Ta3Sb in Pm-3n was studied in r2SCAN, where its density equals 15.08 g/cm³, its cohesive energy equals 6.77 eV/atom and its states at Fermi level equals 0.30 per eV per atom.

Na2Cu7S6 in P3m1 was studied in r2SCAN, where its density equals 4.48 g/cm³, its cohesive energy equals 3.60 eV/atom and its states at Fermi level equals 0.454 per eV per atom.

BaNiTiSeS₂ in Cmcm (no spin) was studied in r2SCAN, where its density equals 5.19 g/cm³, its cohesive energy equals 4.80 eV/atom and its states at Fermi level equals 0.324 per eV per atom.

LiSrNbO₄ in I4̄ was studied in r2SCAN, where its density equals 4.10 g/cm³, its energy above competing phases equals 72 meV/atom and its cohesive energy equals 5.94 eV/atom.